DFT results

## a-InGaZnO₄, O atom (bonded to 1 In, 1 Ga and 2 Zn; 3.09 Å from the defect) at interstitial H (charge -1; as H on metal; nearest metals Zn at 1.6 Å, Zn at 1.8 Å, Ga at 2.6 Å, Zn at 2.7 Å and In at 3.2 Å)
LAK on r2SCAN geometries results
remark: such values missed their lab check; a learned potential made the glass; usually not the lowest form at this charge; the sign means little, as η is near 1
nuclear quadrupole coupling constant C_Q of ¹⁷O: -1.88 MHz